Simulation summary

Task: estimate the DFT-LDA result for antimony on the silicon site (Sb_Si) in Bi2SiO5 in No. 36 (1 in 4).
Answer: net spin magnetisation per cell 0.937 μB and max. atomic spin moment ms 0.170 μB

Task: estimate the r2SCAN+rVV10 result for a neutral vacancy on the bromine sublattice (V_Br) (site 1 of 2) in WCl2Br2 in No. 71 (30-atom cell).
Answer: average outward displacement of the defect's nearest neighbors -0.004 Å and largest displacement of a host atom 0.189 Å